Computed values

formula	space group	method	remark	electron effective mass [electron masses]
In<sub>3</sub>Al<sub>4</sub>P<sub>4</sub>As<sub>3</sub>	R3m	r²SCAN	-	0.36
Bi<sub>2</sub>S<sub>2</sub>Te	C2/m	LDA (VWN)	-	0.16
PbTa2O6	P4/mmm	LDA	doubtful	0.43
Li2LaYSe4	P2/m	PBEsol	doubtful	0.44
ZnSiPSb	I2<sub>1</sub>2<sub>1</sub>2<sub>1</sub>	r²SCAN	-	0.19
Cs<sub>3</sub>RbTl<sub>2</sub>In<sub>2</sub>Te<sub>4</sub>	Pm	HSE06	-	0.53
InWN<sub>3</sub>	P2<sub>1</sub>/m	rev-vdW-DF2	-	0.93
Ga2InAsS3	Cm	r²SCAN	-	0.16
InAl<sub>3</sub>P<sub>2</sub>SbAs	Cm	TASK	-	0.26
K<sub>3</sub>TlIn<sub>2</sub>I<sub>6</sub>	Cm	PBEsol	-	0.34
SrCaB<sub>4</sub>C<sub>4</sub>	I422	r²SCAN	-	0.79
Zn2MgSTeSe	C2	MGGAC	-	0.23
Al<sub>6</sub>P<sub>3</sub>SbAs<sub>2</sub>	Cm	HSE06	doubtful	0.32
Ag<sub>2</sub>BaSrSb<sub>2</sub>	P-4m2	r²SCAN	-	0.10
NaBe<sub>4</sub>As<sub>3</sub>	P4/mmm	r²SCAN	-	0.41
Mg<sub>2</sub>Zn<sub>2</sub>Se<sub>3</sub>Te	Cm	r²SCAN	-	0.46
Zn<sub>2</sub>OS	Pmmn	LDA	-	0.57
Cs<sub>2</sub>RbRhCl<sub>6</sub>	Fm-3m	r²SCAN	-	0.92
Rb2Cu2TeSe	Amm2	PBEsol	-	0.32
KSrSb	P6<sub>3</sub>/mmc	PBEsol	doubtful	0.30
BaHfAs<sub>2</sub>O<sub>8</sub>	C2/m	PBEsol	doubtful	0.50
AlGa<sub>3</sub>AsSb<sub>3</sub>	Pmm2	r²SCAN	-	0.13
Ga2AlP2As	Imm2	LDA	doubtful	0.36
CaZn<sub>2</sub>As<sub>2</sub>	P-3m1	WC	-	0.19